r2SCAN+SOC predicts that B substituting for Se (site 1 of 2) in Sc8As3PSe4 (R-3m) (1 in 8) has a substitution energy of 3.3 eV.
GGA-PBEsol predicts that a Lu atom occupying a Nb lattice site (Lu_Nb) (7-fold site) in Nb5Te4 (I4/m) (1/15 substitution) has a substitution energy of -1.0 eV.